First-principles data

VMoO5 (space group I4mm) by revPBE => density of states within about 0.2 eV of the Fermi level 0.294 states/eV per atom
PtReS4 (space group P2/m, monoclinic), at 2 gigapascals by DFT-PBE => density of states within about 0.2 eV of the Fermi level 0.535 states/eV per atom
Zr2InS3 (space group P-3m1), on the lattice of Zr2InSe3 by DFT (LDA) (remark: doubtful: it relaxed to a cell whose proportions differ from the given one's by over 8%) => density of states within about 0.2 eV of the Fermi level 0.551 states/eV per atom
rock-salt cerium monocarbide by DFT-PBEsol => density of states within about 0.2 eV of the Fermi level 0.892 states/eV per atom, mean Fermi velocity 3.025 10⁵ m/s